Calculated properties

We ran LAK on r²SCAN geometries on an O atom (bonded to 2 In and 1 Zn; 3.16 Å from the defect) at interstitial H (charge -1; as a hydroxyl; nearest metals Ga at 2.5 Å, Zn at 2.5 Å, In at 2.6 Å, In at 2.6 Å and Zn at 3.3 Å) in a-InGaZnO₄ (cooling rate 3 K/ps) (remark: such values missed their lab check; a learned potential made the glass; it may ionize in a larger cell; metals trap two of the electrons, and in HSE06 such forms are almost never as stable as charge +1) and found that its ¹⁷O QCC (C_Q) is 3.76 MHz.
When an O atom (bonded to 3 In and 1 Zn; 3.90 Å from the defect) at an O vacancy holding two H (charge 0; as two H on metals; the missing O was bonded to 2 In and 1 Ga; nearest metals Ga at 1.8 Å, In at 2.1 Å, In at 2.4 Å, Ga at 3.4 Å and Zn at 3.5 Å) in amorphous In-Ga-Zn-O (In:Ga:Zn = 3:1:2) is calculated with HSE06 on r²SCAN geometries (remark: such values missed their lab check; a learned potential made the glass; the sign means little, as η is near 1), the ¹⁷O QCC (C_Q) is -3.15 MHz.